The etch step (*Ge)Ge(OH)3 + H2O(g) + H2O(g) → *GeH + Ge(OH)4(g) + H2O(g) (H2O breaking the last Ge-Ge back bond, with a second H2O as the proton's relay; once the site has reacted with 2 H2O) on H-terminated Si0.5Ge0.5(100)-(2×1) surface with one H per dimer atom (in-plane supercell area: 1.22 nm2) was studied in RPBE//r2SCAN+rVV10 (remark: not checked against measurements; one random arrangement of the alloy), where its ΔEco-ads of the two molecules prior to reaction (negative means binding) equals -0.52 eV, its ΔEr from isolated reactants to desorbed products equals -0.36 eV, its reaction energy before product desorption, relative to the separated reactants equals -0.25 eV and its total desorption energy of both volatile products equals -0.12 eV.
The reaction N-Hf(NMe2)3* + NH3 + NH3 → N-Hf(NH2)(NMe2)2* + HNMe2 + NH3 (co-reactant's ligand exchange; following N-H* + Hf(NMe2)4 → N-Hf(NMe2)3* + HNMe2; the grafted Hf is bonded to one NH and one NH2 of the surface) on β-Si3N4(0001) with 6.0 NH2 and 6.0 NH per nm² (1.50 nm² cell) was studied in HSE06-D3(BJ)//r2SCAN+rVV10 (remark: not checked against measurements), where its joint adsorption energy of the two molecules in the pre-reaction state, bound if negative equals -1.09 eV, its reaction energy after desorption of the gaseous product, relative to the separated reactants equals 0.10 eV, its E_rxn at the most stable site found (separated products vs. separated reactants) equals -0.05 eV, its reaction energy ΔE, separated reactants → adsorbed products (before desorption) equals -0.49 eV and its energy cost of releasing both volatile products from the surface into the gas phase equals 0.59 eV.
Within HSE06-D3(BJ)//r2SCAN+rVV10 with a ωB97M-V cluster correction, the etch step (*O)3Si(CH3) + HF(g) + H2O(g) → (*O)2SiF(CH3) + *OH + H2O(g) (HF breaking the Si-O back bond, with H2O as the proton's relay) on amorphous SiO2 with 4.1 Si-CH3 per nm² (at the Si that starts bonded to O at 1.62, O at 1.64, O at 1.67 and C at 1.85 Å, whose 1.62 Å bond breaks, 1.45 nm² cell) (remark: not checked against measurements; one patch of a glass that a learned potential made; one site of one small amorphous model) is found to have a pre-reaction coadsorption energy of the two molecules (negative values indicate binding) of -1.00 eV.
The etch step (*Si)2SiF2 + HF(g) + NH3(g) → (*Si)SiF3 + *SiH + NH3(g) (HF breaking the Si-Si back bond, with NH3 as the proton's relay; once the site has reacted with 1 HF) on Si(100)-(2×1), with one H on each dimer atom (1.18 nm² cell) was studied in HSE06-D3(BJ)//r2SCAN+rVV10 (remark: not checked against measurements), where its ΔEco-ads of the two molecules prior to reaction (negative means binding) equals -0.90 eV, its ΔEr from isolated reactants to desorbed products equals -1.06 eV, its reaction energy before product desorption, relative to the separated reactants equals -1.28 eV and its desorption energy of the volatile product equals 0.22 eV.
Within HSE06-D3(BJ)//r2SCAN+rVV10 with a ωB97M-V cluster correction, the etch step (*C)3Si(OH) + HF(g) + HF(g) → (*C)2SiF(OH) + *CH + HF(g) (HF breaking the Si-C back bond, with a second HF as the proton's relay) on 4H-SiC(0001) with a monolayer of OH (one on each top-layer Si) (lateral cell size: 0.98 nm²) (remark: not checked against measurements; on the hexagonally stacked one of this polytype's two terraces) is found to have a pre-reaction coadsorption energy of the two molecules (negative values indicate binding) of -0.98 eV, a relative energy of the separated products (separated reactants = 0) of 1.56 eV, an energy of the adsorbed products relative to the separated reactants of 1.18 eV and a desorption energy E_des of the volatile product of 0.39 eV.
The etch step *ZrF4 + *O + HF(g) + HF(g) → *ZrF4-F + *O-H + HF(g) (HF splitting its H-F bond over ZrF4 and O, with a second HF as the proton's relay) on fluorinated monoclinic ZrO2(-111), with 18.0 F per nm² (at a site with one Zr that starts bonded to O at 1.97, O at 1.99, O at 2.24, F at 2.02, F at 2.07, F at 2.16 and F at 2.36 Å, 1.33 nm² cell) was studied in HSE06-D3(BJ)//r2SCAN+rVV10 (remark: not checked against measurements; the surface is metastable, as it has a lower form), where its pre-reaction coadsorption energy of the two molecules (negative values indicate binding) equals -1.14 eV, its relative energy of the separated products (separated reactants = 0) equals 0.52 eV, its energy of the adsorbed products relative to the separated reactants equals 0.10 eV and its desorption energy E_des of the volatile product equals 0.42 eV.
The etch step *Hf + *OH + HCl(g) + H2O(g) → *Hf-Cl + H2O(g) + H2O(g) (HCl turning OH into H2O, with H2O as the proton's relay) on hydroxyl-terminated m-HfO2(-111) with 2.3 terminal and 2.3 bridging OH groups per nm² (in-plane supercell area: 1.31 nm2) was studied in ωB97M-V//r2SCAN+rVV10 (remark: not checked against measurements), where its ΔEco-ads of the two molecules prior to reaction (negative means binding) equals -1.47 eV, its ΔEr from isolated reactants to desorbed products equals -0.19 eV, its reaction energy ΔE = E(separated products) − E(separated reactants), best site found equals -0.50 eV and its reaction energy before product desorption, relative to the separated reactants equals -2.78 eV.
The etch step (*Ge)2GeF2 + HF(g) + NH3(g) → (*Ge)GeF3 + *GeH + NH3(g) (HF breaking the Ge-Ge back bond, with NH3 as the proton's relay; once the site has reacted with 1 HF) on H-Ge(111) surface with each top Ge atom singly terminated (lateral cell size: 1.25 nm²) was studied in RPBE//r2SCAN+rVV10 (remark: not checked against measurements), where its pre-reaction coadsorption energy of the two molecules (negative values indicate binding) equals -0.57 eV, its relative energy of the separated products (separated reactants = 0) equals 0.23 eV, its energy of the adsorbed products relative to the separated reactants equals 0.39 eV and its desorption energy E_des of the volatile product equals -0.15 eV.
The etch step *In + *PH + HCl(g) + H2O(g) → *In-Cl + *PH-H + H2O(g) (HCl splitting its H-Cl bond over In and PH, with H2O as the proton's relay) on InP(100)-(2×2), ending in P dimers with one H each (in-plane supercell area: 1.39 nm2) was studied in rev-vdW-DF2//r2SCAN+rVV10 (remark: not checked against measurements), where its ΔEco-ads of the two molecules prior to reaction (negative means binding) equals -0.82 eV, its ΔEr from isolated reactants to desorbed products equals -0.99 eV, its reaction energy before product desorption, relative to the separated reactants equals -1.14 eV and its desorption energy of the volatile product equals 0.16 eV.
Within rev-vdW-DF2//r2SCAN+rVV10, the etch step (*NH)2(*O)SiF + HF(g) + NH3(g) → (*NH)(*O)SiF2 + *NH2 + NH3(g) (HF breaking the Si-N back bond, with NH3 as the proton's relay) on amorphous Si2N2O with surface concentrations [NH2] = 1.7 nm⁻², [OH] = 3.4 nm⁻² and [NH] = 3.4 nm⁻² (cleaving the 1.71 Å bond of the Si initially bound to F, O, N and N at 1.59, 1.64, 1.69 and 1.71 Å, respectively, 1.18 nm² slab cell) (remark: not checked against measurements; one patch of a glass that a learned potential made; one site of one small amorphous model; the surface is metastable, as it has a lower form) is found to have a pre-reaction coadsorption energy of the two molecules (negative values indicate binding) of -1.27 eV.